First-principles data

CrTeSe4 (P2/m); r2SCAN+rVV10; layer net moment: 2.1 μB per formula unit; layer thickness between outermost nuclei: 3.10 Å; layer spacing in the crystal: 5.85 Å; shortest contact between layers: 3.46 Å
AgRh2F12 (P-1); r2SCAN+rVV10; layer net moment: 5 μB per formula unit; layer thickness between outermost nuclei: 7.24 Å; layer spacing in the crystal: 8.13 Å; shortest contact between layers: 2.77 Å
Mn3GeCl8 (R-3m); r2SCAN+U+rVV10; layer net moment: 15 μB per formula unit; layer thickness between outermost nuclei: 2.84 Å; layer strain when freed: -0.2 %; layer spacing in the crystal: 5.81 Å; shortest contact between layers: 3.65 Å
Ba6Pt2Cu (C2/m); r2SCAN+rVV10; layer net moment: 0.64 μB per formula unit; layer thickness between outermost nuclei: 3.35 Å; layer spacing in the crystal: 7.41 Å; shortest contact between layers: 4.65 Å
HfNbTe4 (C2/m); r2SCAN+rVV10; layer net moment: 0.89 μB per formula unit; layer thickness between outermost nuclei: 3.59 Å; layer spacing in the crystal: 6.81 Å; shortest contact between layers: 3.89 Å
Mn3FeO8 (R-3m); r2SCAN+U+rVV10; layer net moment: 11 μB per formula unit; layer thickness between outermost nuclei: 1.91 Å; layer strain when freed: -0.2 %; layer spacing in the crystal: 4.41 Å; shortest contact between layers: 3.01 Å
Cr2TiSe6 (C2/m); r2SCAN+rVV10; layer net moment: 4.77 μB per formula unit; layer thickness between outermost nuclei: 3.14 Å; layer strain when freed: -1.2 %; layer spacing in the crystal: 6.11 Å; shortest contact between layers: 3.59 Å
CoMnBr4 (C2/m); r2SCAN+U+rVV10; layer net moment: 8 μB per formula unit; layer thickness between outermost nuclei: 3.00 Å; layer strain when freed: 0.0 %; layer spacing in the crystal: 6.19 Å; shortest contact between layers: 3.85 Å
Yb2Cu3(TeO3)4Cl4 (P-1); r2SCAN+rVV10; layer net moment: 1 μB per formula unit; layer thickness between outermost nuclei: 7.82 Å; layer spacing in the crystal: 9.03 Å; shortest contact between layers: 3.05 Å
CuCrP2S6 (P21/c); r2SCAN+rVV10; layer net moment: 3 μB per formula unit; layer thickness between outermost nuclei: 3.34 Å; layer strain when freed: 0.0 %; layer spacing in the crystal: 6.44 Å; shortest contact between layers: 3.47 Å
Cu2TaSe4 (P-42m); r2SCAN+rVV10; layer net moment: 1 μB per formula unit; layer thickness between outermost nuclei: 2.67 Å; layer strain when freed: -0.3 %; layer spacing in the crystal: 5.18 Å; shortest contact between layers: 3.80 Å
La3N2 (R-3m); r2SCAN+rVV10; layer net moment: 0.16 μB per formula unit; layer thickness between outermost nuclei: 5.70 Å; layer strain when freed: 0.4 %; layer spacing in the crystal: 9.71 Å; shortest contact between layers: 4.40 Å
CrNbSe5 (P21/m); r2SCAN+rVV10; layer net moment: 2.82 μB per formula unit; layer thickness between outermost nuclei: 7.71 Å; layer spacing in the crystal: 8.17 Å; shortest contact between layers: 3.14 Å
ferrous chloride (C2/m); r2SCAN+U+rVV10; layer net moment: 4 μB per formula unit; layer thickness between outermost nuclei: 2.77 Å; layer strain when freed: 0.0 %; layer spacing in the crystal: 5.82 Å; shortest contact between layers: 3.68 Å
chromium sulfide chloride (Pmmn); r2SCAN+rVV10; layer net moment: 3 μB per formula unit; layer thickness between outermost nuclei: 5.32 Å; layer strain when freed: -0.3 %; layer spacing in the crystal: 7.31 Å; shortest contact between layers: 3.57 Å
LaYC (P3m1); r2SCAN+rVV10; layer net moment: 0.58 μB per formula unit; layer thickness between outermost nuclei: 2.80 Å; layer strain when freed: -0.8 %; layer spacing in the crystal: 6.61 Å; shortest contact between layers: 4.35 Å
NiPt2F11 (Ibam); r2SCAN+U+rVV10; layer net moment: 3 μB per formula unit; layer thickness between outermost nuclei: 4.11 Å; layer spacing in the crystal: 4.43 Å; shortest contact between layers: 2.25 Å
Ba8Pt3Cu (R-3m); r2SCAN+rVV10; layer net moment: 1.06 μB per formula unit; layer thickness between outermost nuclei: 3.31 Å; layer strain when freed: 0.3 %; layer spacing in the crystal: 7.46 Å; shortest contact between layers: 4.82 Å
BiCu3O2(SeO3)2Cl (Pmmn); r2SCAN+rVV10; layer net moment: 3 μB per formula unit; layer thickness between outermost nuclei: 6.04 Å; layer spacing in the crystal: 7.19 Å; shortest contact between layers: 2.74 Å
Ba6RhN2 (C2/m); r2SCAN+rVV10; layer net moment: 1.37 μB per formula unit; layer thickness between outermost nuclei: 3.18 Å; layer spacing in the crystal: 7.53 Å; shortest contact between layers: 4.97 Å
CrV2Se6 (C2/m); r2SCAN+rVV10; layer net moment: 0.42 μB per formula unit; layer thickness between outermost nuclei: 3.18 Å; layer strain when freed: -0.3 %; layer spacing in the crystal: 6.33 Å; shortest contact between layers: 3.76 Å
C14H16FeN2O6 (P21/c); r2SCAN+rVV10; layer net moment: 4 μB per formula unit; layer thickness between outermost nuclei: 6.76 Å; layer spacing in the crystal: 5.52 Å; shortest contact between layers: 1.70 Å
C2H8CuMoN2O4 (P21/c); r2SCAN+rVV10; layer net moment: 1 μB per formula unit; layer thickness between outermost nuclei: 9.61 Å; layer spacing in the crystal: 9.19 Å; shortest contact between layers: 2.28 Å
Mg2MnBr6 (P-31m); r2SCAN+U+rVV10; layer net moment: 5 μB per formula unit; layer thickness between outermost nuclei: 3.02 Å; layer strain when freed: 0.0 %; layer spacing in the crystal: 6.26 Å; shortest contact between layers: 3.91 Å